DFT results

Crystal  Case  Theory  Remark  log10 k_∞ (s⁻¹), upper bound, 200 °C  log10 k_∞ (s⁻¹), upper bound, 300 °C  log10 k_∞ (s⁻¹), upper bound, 400 °C
gas-phase reaction TaCl2(NH2)3 → TaCl2(NH2)2 + NH2  -  a collision-limit estimate on ωB97M-V//PBE0-D3(BJ)  not checked against measurements  -19.3  -12.7  -8.0
gas-phase reaction BEt → B + Et  -  a collision-limit estimate on ωB97M-V//PBE0-D3(BJ)  not checked against measurements  -24.2  -17.0  -11.9
the gas-phase reaction SiH2Me2 → SiHMe2 + H  -  a collision-limit estimate on ωB97M-V//PBE0-D3(BJ)  not checked against measurements  -26.5  -18.8  -13.5
the gas-phase reaction Nb(nPr)F4 → NbF4 + nPr  -  a collision-limit estimate on CCSD(T)//PBE0-D3(BJ)  not checked against measurements  -5.1  -0.7  2.4
gas-phase reaction [Zr(NCO)4]2 → 2 Zr(NCO)4  -  a collision-limit estimate on PBE0-D3(BJ)  not checked against measurements  8.5  10.3  11.5
gas-phase reaction CrCl → Cr + Cl  -  a collision-limit estimate on ωB97M(2)//PBE0-D3(BJ)  not checked against measurements  -27.5  -20.2  -15.0
gas-phase reaction ReCp(CO)2(NH3) → ReCp(CO)2 + NH3  -  a collision-limit estimate on PBE0-D3(BJ)  not checked against measurements  0.0  3.1  5.2
gas-phase reaction Sc(triaz)3 → Sc(triaz)2 + triaz  triaz: 1,3-diisopropyltriazenido  a collision-limit estimate on ωB97M-V//PBE0-D3(BJ)  not checked against measurements; the functionals disagree widely  -28.1  -18.9  -12.4
gas-phase reaction NCl → N + Cl  -  a collision-limit estimate on r2SCAN-D4//PBE0-D3(BJ)  not checked against measurements  -17.5  -11.8  -7.8
gas-phase reaction BCl2(NHtBu) → BCl2 + NHtBu  -  a collision-limit estimate on PBE0-D3(BJ)  not checked against measurements  -37.8  -27.7  -20.5
gas-phase reaction AsH → As + H  -  a collision-limit estimate on PBE0-D3(BJ)  not checked against measurements  -14.9  -9.7  -6.0
gas-phase reaction Sn(OH)4 → Sn(OH)3 + OH  -  a collision-limit estimate on ωB97M(2)//PBE0-D3(BJ)  not checked against measurements  -23.1  -15.9  -10.9
gas-phase reaction [Ca(NEt2)2]2 → 2 Ca(NEt2)2  -  a collision-limit estimate on r2SCAN-D4//PBE0-D3(BJ)  not checked against measurements  -3.2  1.0  3.9
gas-phase reaction BF3(NHMe2) → BF3 + HNMe2  -  a collision-limit estimate on ωB97M(2)//PBE0-D3(BJ)  not checked against measurements  5.5  7.8  9.3
gas-phase reaction ReCl(CO)5 → Re(CO)5 + Cl  -  a collision-limit estimate on CCSD(T)//PBE0-D3(BJ)  not checked against measurements  -22.8  -15.8  -10.9
the gas-phase reaction Te(SiH3)Cl → TeCl + SiH3  -  a collision-limit estimate on CCSD(T)//PBE0-D3(BJ)  not checked against measurements; spin-orbit coupling is treated only roughly  -10.0  -5.3  -2.0